{"formula": "a free-standing (011) film of 12 cation layers cut from antipolar orthorhombic (Pbca) HfO2", "case": "indexed on a 10.0 × 5.2 × 5.0 Å cell, bare", "xc": "r²SCAN+rVV10", "remark": "this method missed its lab check", "relative change in interlayer spacing from the bulk value for cation layers 1 and 2 (layer 1 at the surface, mean of the two faces) [%]": -10.9, "relative change in interlayer spacing from the bulk value for cation layers 2 and 3 (layer 1 at the surface, mean of the two faces) [%]": 3.9, "relative change in interlayer spacing from the bulk value for cation layers 3 and 4 (layer 1 at the surface, mean of the two faces) [%]": 0.0, "relative change in interlayer spacing from the bulk value for cation layers 4 and 5 (layer 1 at the surface, mean of the two faces) [%]": 0.1, "relative change in interlayer spacing from the bulk value for cation layers 5 and 6 (layer 1 at the surface, mean of the two faces) [%]": -0.3, "relative change in interlayer spacing from the bulk value for cation layers 6 and 7 (layer 1 at the surface, mean of the two faces) [%]": 0.2}
{"formula": "alpha-quartz SiO2", "sg": "P3221", "case": "F on O's site, net spin 1 μB at charge 0 and 0 μB at charge -1, in a metastable form at charge -1", "xc": "DD-r²SCAN", "remark": "one charge is never the lowest (negative U); such values missed their lab check", "reorganization energy in charge state 0, from the optimized geometry of charge state -1 [eV]": 1.66, "Huang–Rhys factor on the q = 0 potential energy surface, starting from the q = -1 structure": 39, "accepting-mode phonon energy ħΩ for charge state 0, along the 0/-1 configuration coordinate [meV]": 37, "reorganization energy in charge state -1, from the optimized geometry of charge state 0 [eV]": 1.71, "Huang–Rhys factor on the q = -1 potential energy surface, starting from the q = 0 structure": 37, "accepting-mode phonon energy ħΩ for charge state -1, along the 0/-1 configuration coordinate [meV]": 41}
{"formula": "amorphous InGaZnO₄ after uptake of one water molecule (molecular, or dissociative to give two OH)", "case": "at a site beside a void where it rests at charge 0 as two hydroxyls, with O bonded to Ga at 1.87 Å, In at 2.23 Å, and O bonded to Zn at 1.99 Å, In at 2.12 Å", "xc": "HSE06", "remark": "a learned potential made the glass; not checked against measurements, and a related check on crystals missed; one site in one model", "energy of two hydroxyls relative to the intact molecule [eV]": -0.21}
{"formula": "the gas-phase reaction HfI(NMe2)3 → HfI(NMe2)2 + NMe2", "xc": "ωB97M-V//PBE0-D3(BJ)", "remark": "not checked against measurements", "enthalpy of bond dissociation at 298 K [kJ mol⁻¹]": 409.5, "G(products) − G(reactants) at 298 K and 1 bar [kJ mol⁻¹]": 347, "G(products) − G(reactants) at 500 K and 1 bar [kJ mol⁻¹]": 304, "G(products) − G(reactants) at 700 K and 1 bar [kJ mol⁻¹]": 262}
{"formula": "reaction H2O* + O* → 2 OH* on Ru(0001) precovered with 11.8 O per nm²", "case": "periodic surface cell of 1.02 square nanometres", "xc": "RPBE//rev-vdW-DF2", "reverse Ea relative to isolated adsorbed products [eV]": 0.66, "ΔΔE_TS (covered − clean, each vs. gas phase) [eV]": 1.36}
{"formula": "Si(111) slab with H atoms on the remaining surface sites", "case": "band of the scissor of PH2 bonded to Si (one mode per cell) at the reacting site after the step PH3(g) → PH2* + H* (at two neighbouring top atoms (bare Si and bare Si)), slab model with a cell area of 1.2 nm²", "xc": "rev-vdW-DF2", "remark": "not checked against measurements; the product may have lower forms", "infrared intensity I⊥ (per cell, field perpendicular to the surface plane) [km/mol]": 2.2}
{"formula": "gas-phase reaction NiF2 → NiF + F", "xc": "optB88-vdW//PBE0-D3(BJ)", "ΔHr(T = 298 K) [kJ mol⁻¹]": 499.6}